DFT results

## SrCuMg(PO4)2 [P-1]
r2SCAN results
hole mass (along a): 2.7 m_e

## KCuCl2F [I4/mcm]
r2SCAN results
hole mass (in the ab plane): 0.76 m_e
hole mass (along c): 6.7 m_e

## K2VW3O12 [C2/m]
r²SCAN+U results
hole mass (at 11° from [10−1]): 9.1 m_e

## RuAsP [Pmn21]
r2SCAN results
hole mass (along c): 0.34 m_e
hole mass (along a): 0.36 m_e
hole mass (along b): 0.44 m_e

## TlHgIrCl6 [P312]
r²SCAN+rVV10 results
hole mass (in the ab plane): 2.7 m_e
hole mass (along c): 1.3 m_e

## CsRbAgP [Ama2]
r²SCAN+rVV10 results
hole mass (along c): 1.6 m_e
hole mass (along b): 3.1 m_e
hole mass (along a): 3.4 m_e

## PbAs2Se4 [R-3m]
r²SCAN+rVV10 results
hole mass (in the ab plane): 0.54 m_e
hole mass (along c): 0.80 m_e

## C12H11N3O [P21]
r²SCAN+rVV10 results
hole mass (at 13° from a): 2.7 m_e
hole mass (at 13° from the normal to the ab plane): 6.1 m_e
hole mass (along b): 7.5 m_e

## RbK2H3 [P-3m1]
r2SCAN results
hole mass (in the ab plane): 1.6 m_e
hole mass (along c): 1.6 m_e

## Ba2TbNbO6 [I4/m]
r2SCAN results
hole mass (in the ab plane): 3.1 m_e
hole mass (along c): 2.5 m_e

## MgMn2V2O8 [Amm2]
r²SCAN+U results
hole mass (along c): 11 m_e
hole mass (along b): 14 m_e
hole mass (along a): 23 m_e

## (N2H6)(H2PO4)2 [P21/c]
r²SCAN+rVV10 results
hole mass (along b): 10 m_e
hole mass (at 16° from the normal to the bc plane): 17 m_e
hole mass (at 16° from c): 26 m_e

## GaSi3C3N [Pm]
r2SCAN results
hole mass (along b): 0.42 m_e
hole mass (at 13° from the normal to the bc plane): 1.5 m_e
hole mass (at 13° from c): 2.0 m_e

## pertechnetyl fluoride [P21/c]
r²SCAN+rVV10 results
hole mass (at 6° from [101]): 3.8 m_e
hole mass (along b): 6.5 m_e
hole mass (at 21° from [10−1]): 11 m_e

## Tl2TaBr2Cl4 [C2/m]
r²SCAN+rVV10 results
hole mass (along b): 2.4 m_e
hole mass (along c): 6.2 m_e
hole mass (normal to the bc plane): 9.7 m_e

## CsLiHfSe3 [Cmcm]
r²SCAN+rVV10 results
hole mass (along a): 0.21 m_e
hole mass (along c): 0.59 m_e
hole mass (along b): 5.9 m_e